First-principles data

formula; space group; theory; remark; enthalpy of formation [eV atom⁻¹]; lab value
SnZnSc₂N₄; Pm; PBEsol; -; -0.87; -
La₂CaGeO; P4/mmm; PBEsol; -; -1.49; -
Ag₂Ba₂SeTeF₂; P4mm; r2SCAN+D3(BJ)-ATM; -; -2.25; -
ZnBe₃Se₄; P-43m; PBEsol; -; -0.75; -
Ca₃Sr₃SiS₈; R-3m; LDA; doubtful: it includes the strain energy of another functional's geometry; -1.91; -
Sc3Ru2Rh; P-3m1; LDA; -; -0.72; -
TiZrTe₆; Pm; rVV10; -; -0.54; -
Mg6SO3Se2; P1; r²SCAN; -; -2.04; -
CdPdMgBa; R3m; PBEsol; -; -0.41; -
MoTa₃N₄; P-6m2; PET-OMAD-S (machine-learned potential); -; -1.18; -
Zn₃Mg₃S₂Se₂Te₂; C2; MACE-MPA-0 (machine-learned potential); -; -0.91; -
magnesium metasilicate ilmenite; -; vdW-DF2; -; -2.93; formation enthalpy -3.128 eV/atom (akimotoite, 298 K)
Bi₃Sn₂Zn₂As; C2; r²SCAN; -; -0.01; -
AuLiH₂; R-3m; r²SCAN; -; -0.30; -
Ga₂ZnAu₃; P4/mmm; HSE06; -; -0.13; -
PtMo₂Ta; P4₂/mmc; r2SCAN+D3(BJ)-ATM+SOC; doubtful: it includes the strain energy of another functional's geometry; -0.22; -
RhCr; Pmma; r2SCAN+rVV10; -; 0.06; -
Sc₂BiLaO₆; R3; r2SCAN+D3(BJ)-ATM; -; -3.22; -
Sc₃Ga₂N₅; C2/m; PBEsol; -; -1.26; -
Ag2ScBO4; I-4; optPBE-vdW; -; -1.96; -
Au6LiAgZn4; I4/mmm; HSE06; doubtful: it includes the strain energy of another functional's geometry; -0.27; -
TaV2W3C3; P3m1; PET-OMat-S (machine-learned potential); -; -0.32; -
NiRuSrO₆; P312; PBEsol; -; -1.36; -
Ga₃B₂NAs₄; R3m; r2SCAN+SOC; doubtful: it includes the strain energy of another functional's geometry; -0.07; -